DFT results

Crystal & Space group & System & Method & Remark & Result \\
\hline
Ga5P3As2 & R3m & -1.2% biaxial strain in the (0001) plane & PET-MAD-S 1.6+D3(BJ) (machine-learned potential) & - & volume 20.5 Å³/atom \\
ordered W0.25Mo0.75Co & P-6m2 & - & MACE-MPA-0 (machine-learned potential) & without LO-TO splitting & top zone-centre optical mode 209 1/cm \\